Computed values

Compound, Space group, Theory, Magnetic moment [μB per atom]
Ba8Al, I4/mmm, r²SCAN, 0.0
PdPt2F9, "C2, monoclinic", r²SCAN, 0.0
MnGeO, "Pmn21, orthorhombic", r²SCAN, 1.3
Ta2Cr3Ga, "R-3m, rhombohedral", r²SCAN, 0.0
ScAgAl, P-6m2, r²SCAN, 0.1
RbCuFe2Cl8, C2/m, r2SCAN+U+rVV10, 0.0
Gd2H2I3Br, "P3m1, trigonal", r2SCAN+rVV10, 0.0
Na4Rh3TcS8, "R-3m, rhombohedral", r²SCAN, 0.0